Computed values

## a-InGaZnO4 at a low density of 4.75 g/cm³, O atom (bonded to 1 In, 1 Ga and 1 Zn; 3.18 Å from the defect) at interstitial H (charge +1; as a hydroxyl; nearest metals Ga at 2.4 Å, In at 2.7 Å, Ga at 3.3 Å, Zn at 3.5 Å and Ga at 3.7 Å)
r²SCAN results
remark: not checked against measurements; a learned potential made the glass; without the cell's charged background, about 0.2 eV higher per unit of positive charge; with the core hole its sign may differ
initial-state chemical shift of the O 1s binding energy from its mean in the defect-free film: 0.24 eV
ΔE_B(O 1s, initial state) with respect to the same site in the defect-free cell: 0.12 eV